Computed values

| crystal | system | method | remark | result |
|---|---|---|---|---|
| α-cristobalite SiO<sub>2</sub>(101) slab carrying 4.9 OCH<sub>3</sub> per nm² of surface | surface O atom (bonded to 2 Si; 2.7 Å below the surface's top heavy atom; one of 16 alike) | r2SCAN+rVV10 | - | shortest O–Si bond length 1.61 Å; largest bonded O–Si distance 1.62 Å |
| bare a-InGaZnO<sub>4</sub> | surface O atom (bonded to 2 Si of the adsorbate; 0.7 Å above the adsorbate-free surface's top heavy atom) beside reacted Si2H6 (split into H3OSi (with O from the slab, with no bond to the surface) and SiH3 (on O)), coverage 0.86 per nm² | r2SCAN+rVV10 | one small patch, and a learned potential made the glass; other products may be lower | d<sub>min</sub>(O_surf–Si_ads) 1.63 Å; maximum O–Si bond distance to the adsorbate 1.64 Å |